{"formula": "Hf2CrSi2", "sg": "No. 127", "case": "Cu_Cr defect, substituted fraction x = 1/6", "xc": "DFT-PBEsol", "substitution energy [eV]": 0.00}
{"formula": "B20 NiSi", "sg": "P213", "case": "Co substituting for Ni, 1 in 16", "xc": "SevenNet-0 (machine-learned potential)", "substitution energy [eV]": -0.43}
{"formula": "Bi2Se3O10", "sg": "No. 15", "case": "P_Se defect (3-fold site), substituted fraction x = 1/6", "xc": "DFT-PBEsol", "substitution energy [eV]": -3.54}
{"formula": "tetragonal STO", "sg": "No. 140", "case": "Br_O defect (6-fold site), substituted fraction x = 1/24", "xc": "hybrid DFT (HSE06)", "remark": "doubtful: it includes the strain energy of another functional's geometry", "substitution energy [eV]": 5.81}
{"formula": "UIrSi3", "sg": "I4mm", "case": "Pt substituting for Ir, 1 in 5", "xc": "DFT (r2SCAN)", "remark": "doubtful", "substitution energy [eV]": 0.22}
{"formula": "6R-tantalum diselenide", "sg": "No. 160", "case": "Sr_Ta defect (site 1 of 2), substituted fraction x = 1/8", "xc": "HSE06+D3(BJ)", "remark": "doubtful: it includes the strain energy of another functional's geometry", "substitution energy [eV]": 1.12}
{"formula": "Nb6IrSn", "sg": "No. 200", "case": "Pb_Sn defect, substituted fraction x = 1/4", "xc": "DFT-PBEsol", "substitution energy [eV]": 1.25}
{"formula": "TaRhCu4", "sg": "No. 216", "case": "Ir_Rh defect, substituted fraction x = 1/4", "xc": "DFT-PBEsol", "substitution energy [eV]": -0.02}
{"formula": "NbMo7", "sg": "R-3m", "case": "Zr substituting for Nb, 1 in 4", "xc": "hybrid DFT (HSE06)", "substitution energy [eV]": 0.46}
{"formula": "ordered Cd0.875Zn0.125S", "sg": "No. 38", "case": "Ga_Cd defect (site 2 of 5), substituted fraction x = 1/14", "xc": "SevenNet-0 (machine-learned potential)", "substitution energy [eV]": -0.26}
{"formula": "indium monosulfide (InS)", "sg": "No. 58", "case": "Ge_S defect, substituted fraction x = 1/16", "xc": "hybrid DFT (HSE06)", "remark": "doubtful: it includes the strain energy of another functional's geometry", "substitution energy [eV]": 2.62}
{"formula": "trirutile MgBi2O6", "case": "Zr_Bi defect, substituted fraction x = 1/8", "xc": "DFT (r2SCAN)", "substitution energy [eV]": -6.29}
{"formula": "Cd4HgSeTe4", "sg": "I-4", "case": "P substituting for Te, 1 in 12", "xc": "PET-OMAD-S (machine-learned potential)", "substitution energy [eV]": 1.02}
{"formula": "Ge3Sb2SeTe5", "sg": "No. 1", "case": "Bi_Ge defect (site 2 of 3), substituted fraction x = 1/9", "xc": "rVV10", "remark": "doubtful", "substitution energy [eV]": -0.04}
{"formula": "gamma′-Pt3Al", "case": "In_Pt defect, substituted fraction x = 1/24", "xc": "hybrid DFT (HSE06)", "remark": "doubtful: it includes the strain energy of another functional's geometry", "substitution energy [eV]": -0.55}
{"formula": "Bi5SbS4Te5", "sg": "No. 156", "case": "N_S defect (site 1 of 4), substituted fraction x = 1/12", "xc": "rVV10", "remark": "doubtful", "substitution energy [eV]": 2.92}
{"formula": "CuMn2S4", "sg": "I41/amd", "case": "Co substituting for Mn, 1 in 8", "xc": "DFT (r2SCAN)", "substitution energy [eV]": 1.05}
{"formula": "tungsten diphosphide (WP2)", "sg": "No. 36", "case": "Cu_W defect, substituted fraction x = 1/12", "xc": "r2SCAN+SOC", "remark": "doubtful: it includes the strain energy of another functional's geometry", "substitution energy [eV]": 2.50}
{"formula": "UNi4Al", "sg": "No. 216", "case": "In_Al defect, substituted fraction x = 1/4", "xc": "SevenNet-0 (machine-learned potential)", "substitution energy [eV]": 0.50}
{"formula": "Ca2Ru2O7", "sg": "No. 141", "case": "P_O defect (next to 2 Ru), substituted fraction x = 1/28", "xc": "hybrid DFT (HSE06)", "remark": "doubtful: the cell isn't fully relaxed", "substitution energy [eV]": 3.48}
{"formula": "HfRuPdGa", "sg": "No. 119", "case": "Ti_Hf defect, substituted fraction x = 1/8", "xc": "hybrid DFT (HSE06)", "remark": "doubtful: it includes the strain energy of another functional's geometry", "substitution energy [eV]": 0.08}
{"formula": "weberite-type MgAg2InF7", "case": "Tl_In defect, substituted fraction x = 1/4", "xc": "DFT-PBEsol", "substitution energy [eV]": 2.85}
{"formula": "RuSn2", "sg": "No. 140", "case": "Mg_Sn defect, substituted fraction x = 1/16", "xc": "DFT-PBEsol", "substitution energy [eV]": 0.21}
{"formula": "Cu2Al2S3Se", "sg": "C2", "case": "Zn substituting for Al, 1 in 8", "xc": "DFT-PBEsol", "substitution energy [eV]": 1.23}
{"formula": "Ca3InO", "sg": "No. 221", "case": "Hf_Ca defect, substituted fraction x = 1/21", "xc": "hybrid DFT (HSE06)", "substitution energy [eV]": 0.42}
{"formula": "K3CrO8", "sg": "I-42m", "case": "Rb substituting for K (12-fold site), 1 in 6", "xc": "r2SCAN+rVV10", "substitution energy [eV]": 0.09}
{"formula": "Ga5As3Te3", "sg": "Pmm2", "case": "Ge substituting for Ga (next to 3 As and 1 Te), 1 in 15", "xc": "DFT-PBEsol", "substitution energy [eV]": 1.35}
{"formula": "Hf3ZrTiN5", "sg": "R3m", "case": "As substituting for N (site 2 of 5), 1 in 20", "xc": "MACE-MPA-0 (machine-learned potential)", "substitution energy [eV]": 4.82}
{"formula": "WMo2Se2Te4", "sg": "No. 156", "case": "P_Te defect (site 2 of 4), substituted fraction x = 1/28", "xc": "rVV10", "substitution energy [eV]": 0.37}
{"formula": "ScOF", "sg": "P41212", "case": "P substituting for O, 1 in 16", "xc": "DFT-PBEsol", "substitution energy [eV]": 7.57}
{"formula": "Mg9Si5", "sg": "P63/m", "case": "Mo substituting for Mg (11-fold site), 1 in 18", "xc": "LAK", "remark": "doubtful: it includes the strain energy of another functional's geometry", "substitution energy [eV]": 1.51}
{"formula": "RhPd3As8", "sg": "No. 148", "case": "In_Pd defect, substituted fraction x = 1/6", "xc": "DFT-PBEsol", "substitution energy [eV]": 1.59}